Simulation summary

r2SCAN on PBEsol geometries run on Rh in Fm-3m, randomly distributed substitutional Ru on Rh sites, 25.0 per 100 lattice sites finished: approximate relative contribution of rhodium to the PDOS at EF = 75 %, approximate relative contribution of ruthenium to the PDOS at EF = 25 %
r2SCAN on PBEsol geometries run on CuAl2 in I4/mcm, randomly placed S atoms on Al sites, 2.9 per 100 lattice sites, or 4% of the Al sites (remark: many defects may have changed form on relaxing) finished: approximate relative contribution of copper to the PDOS at EF = 54 %, approximate relative contribution of aluminum to the PDOS at EF = 43 %, approximate relative contribution of sulfur to the PDOS at EF = 4 %
GGA-PBEsol run on CoSi in P213, randomly placed interstitial C atoms, 3.1 per 100 lattice sites, begun with parallel moments (remark: the interstitials may not be on their most stable site) finished: approximate relative contribution of cobalt to the PDOS at EF = 91 %, approximate relative contribution of silicon to the PDOS at EF = 6 %, approximate relative contribution of carbon to the PDOS at EF = 2 %
r2SCAN on PBEsol geometries run on Mo in Im-3m, randomly distributed substitutional In on Mo sites, 3.0 per 100 lattice sites finished: approximate relative contribution of molybdenum to the PDOS at EF = 99 %, approximate relative contribution of indium to the PDOS at EF = 1 %
r2SCAN on PBEsol geometries run on non-crystalline Ru₃₆Al₅₄O₁₀, melt-quenched (remark: its elements have begun to separate, so it may depend on the cell's size; a learned potential made the glass) finished: rough relative contribution of ruthenium to the PDOS at the Fermi level = 93 %, rough relative contribution of aluminum to the PDOS at the Fermi level = 6 %, rough relative contribution of oxygen to the PDOS at the Fermi level = 1 %
r2SCAN on PBEsol geometries run on Al₃Ni₂ in P-3m1, random distribution of interstitial oxygen, 12.0 per 100 lattice sites, begun near sites of Ni, with those atoms pushed between the sites instead (remark: not fully relaxed) finished: approximate relative contribution of aluminum to the PDOS at EF = 13 %, approximate relative contribution of nickel to the PDOS at EF = 83 %, approximate relative contribution of oxygen to the PDOS at EF = 4 %
r2SCAN on PBEsol geometries run on Al in Fm-3m, randomly distributed substitutional Ta on Al sites, 2.9 per 100 lattice sites finished: approximate relative contribution of aluminum to the PDOS at EF = 75 %, approximate relative contribution of tantalum to the PDOS at EF = 25 %
r2SCAN on PBEsol geometries run on Ni₂Si in Pnma, random distribution of interstitial carbon, 6.2 per 100 lattice sites finished: approximate relative contribution of silicon to the PDOS at EF = 6 %, approximate relative contribution of nickel to the PDOS at EF = 92 %, approximate relative contribution of carbon to the PDOS at EF = 2 %
r2SCAN on PBEsol geometries run on amorphous Ru36Mo24N40, melt-quenched (remark: some light atoms bonded to each other; not fully relaxed; a learned potential made the glass) finished: rough relative contribution of ruthenium to the PDOS at the Fermi level = 61 %, rough relative contribution of molybdenum to the PDOS at the Fermi level = 32 %, rough relative contribution of nitrogen to the PDOS at the Fermi level = 7 %
r2SCAN on PBEsol geometries run on AlNi in Pm-3m, randomly distributed substitutional S on Al sites, 2.8 per 100 lattice sites, or 6% of the Al sites finished: approximate relative contribution of nickel to the PDOS at EF = 90 %, approximate relative contribution of aluminum to the PDOS at EF = 8 %, approximate relative contribution of sulfur to the PDOS at EF = 2 %
r2SCAN on PBEsol geometries run on Ir in Fm-3m, randomly distributed substitutional Re on Ir sites, 12.0 per 100 lattice sites finished: approximate relative contribution of iridium to the PDOS at EF = 89 %, approximate relative contribution of rhenium to the PDOS at EF = 11 %